Computed values

compound, symmetry, theory, "DD-r²SCANH direct–fundamental gap difference Eg,dir − Eg [eV]"
Na2Li2Cu2Se3, I4mm, DD-r2SCANH with spin-orbit coupling, 0.00
Zr3GeO8, I-42m, DD-r2SCANH with spin-orbit coupling, 0.19
TlNbO3 (thallium niobate), C2/c, DD-r2SCANH with spin-orbit coupling, 0.04
Ag3PS4, Cm, DD-r2SCANH with spin-orbit coupling, 0.22
Cs2WO4 (cesium tungstate), Pnma, DD-r2SCANH with spin-orbit coupling, 0.00
TlCl (thallium chloride), Cmcm, DD-r2SCANH with spin-orbit coupling, 0.11
strontium magnesium arsenide SrMg2As2, P-3m1, DD-r2SCANH with spin-orbit coupling, 0.47
radium barium tin oxide RaBaSn2O6, Fm-3m, DD-r2SCANH with spin-orbit coupling, 0.00
Li5AsS4Cl2, Amm2, DD-r2SCANH with spin-orbit coupling, 0.10
LiNO3 (lithium nitrate), R-3c, DD-r2SCANH, 0.41
cesium niobium technetium oxide Cs2Nb3TcO12, R3m, DD-r2SCANH with spin-orbit coupling, 0.00
RhTe6Cl3, R-3c, DD-r2SCANH with spin-orbit coupling, 0.03